Calculated properties

Compound & Case & Method & Remark & Result \\
\hline
an O vacancy with added N near the interface of amorphous SiO2 on amorphous InGaZnO4 (model 2) & 1.7 Å into the amorphous SiO2 from interface 1 & TASK & one site in one model; the same calculation in HSE06 missed its lab check & E_t − E_v (+2/+1), a-InGaZnO4 0.00 eV; E_t − E_v (+1/0), a-InGaZnO4 0.36 eV; E_t − E_v (0/-1), a-InGaZnO4 1.62 eV \\
Sn on Ga's site with added F near the interface of amorphous Al2O3 on amorphous InGaZnO4 & 0.6 Å into the amorphous InGaZnO4 from interface 1 & TASK & one site in one model; one charge is only metastable; the glass itself may hold the carrier; includes a wider rearrangement of the stack; the same calculation in HSE06 missed its lab check & E_t − E_v (+2/+1), a-InGaZnO4 -0.26 eV; E_t − E_v (+2/0), a-InGaZnO4 -0.28 eV; E_t − E_v (+1/0), a-InGaZnO4 -0.30 eV \\